DFT results

1. RuRh in P4/nmm, tetragonal: MGGAC computed bandgap 0.00 eV
2. InBiSe$_{2}$ in R3m, rhombohedral: PET-OMat-S (machine-learned potential) lowest optical-branch frequency at the BZ center (negative for an imaginary mode) 45.42 cm^-1
3. VWGe$_{2}$Si$_{2}$ in P4mm, tetragonal: PET-OMAD-S (machine-learned potential) mean atomic volume 13.8 Å³/atom
4. Rb5NaSOTe in P4mm: PBEsol (remark: doubtful) harmonic mean of the directional hole effective masses 1.898 m₀
5. Rb$_{2}$AuCuSe$_{2}$ in C2/m, monoclinic, on the lattice of Cs2AuCuSe2: DD-r2SCANH computed bandgap 3.16 eV
6. SrPdAg$_{4}$ in P$\bar{6}$m2, hexagonal, on the lattice of SrPdCu4: PBEsol lowest optical-branch frequency at the BZ center (negative for an imaginary mode) -50.58 cm^-1
7. TaCu$_{5}$Al$_{4}$ in P4/mmm, tetragonal, on the lattice of TaRu5Al4: AM05 near-Fermi-level density of states (DOS, window half-width ≈ 0.2 eV) 0.272 states/eV per atom
8. Pb4MgSe2Te3 in R3m: r2SCAN (remark: without LO-TO splitting) highest Γ-point phonon frequency 210 cm^-1
9. MoO$_{3}$ in P6$_{3}$, hexagonal, -2.4% biaxial strain in the (10-10) plane: B1WC computed bandgap 3.42 eV; vs expt.: unstrained MoO3 (Pnma): optical gap = 3.05 eV
10. ZrAuIn in P-6m2: HSE06 K$_{0}$ 122 GPa
11. Ba$_{2}$PdCu in Amm2, orthorhombic: r2SCAN (remark: without LO-TO splitting) highest Γ-point phonon frequency 130 cm^-1
12. L10 TiAl: PBEsol single-crystal elastic constant C13 91.48 GPa, single-crystal elastic constant C33 176.9 GPa, single-crystal elastic constant C44 121.0 GPa, Poisson's ratio (Hill) 0.248, longitudinal sound velocity v$_{l}$ (polycrystalline) 7.440 km s⁻¹, shear sound speed (polycrystalline) 4.306 km s⁻¹; vs expt.: TiAl (γ, P4/mmm): Poisson's ratio = 0.238